1. amorphous ternary oxide containing gallium and zinc in a mole ratio of 5 to 1, Ga atom (bonded to 5 O; 2.10 Å from the defect) at an O vacancy (charge 0; the missing O was bonded to 3 Ga; nearest metals Ga at 1.6 Å, Ga at 1.7 Å, Ga at 2.1 Å, Zn at 2.8 Å and Ga at 3.0 Å): r²SCAN (remark: not checked against measurements; a learned potential made the glass; with the core hole its sign may differ) initial-state chemical shift of the Ga 1s binding energy from its mean in the defect-free film -0.03 eV, change in the atom's initial-state Ga 1s binding energy on introducing the defect 0.13 eV
2. SiMe3Cl adsorbed on GaN(0001), with H on three in four of the top Ga atoms, undissociated, 0.95 molecules/nm²: RPBE-D3//r²SCAN+rVV10 (remark: not checked against measurements; the slab has an unscreened polarization field; at best metastable, as a reacted form is lower in r2SCAN+rVV10; a bond of the surface opens) adsorption energy (negative if bound) -0.82 eV
3. ZnO (P6₃mc, #186), wurtzite, uniaxial compression along [0001], all other stress components relaxed: PBEsol (remark: not checked against measurements) first-peak true compressive stress of the perfect crystal 7.73 GPa, compressive engineering strain at peak stress 9.2 %
4. hexagonal La₂O₃ (P-3m1, #164), carbon on the oxygen site, total magnetic moment 0 μB for q = +4 and 1 μB for q = +3, metastable configuration at q = +4: HISS + one-dimensional multiphonon theory with HSE06 coupling (remark: one charge is never the lowest (negative U); from an extrapolated curve; other routes probably dominate; such values missed their lab check badly, and real capture can be far faster) electron trapping cross-section at room temperature, direct multiphonon mechanism, trap charge +4 before capture 6.9e-19 cm²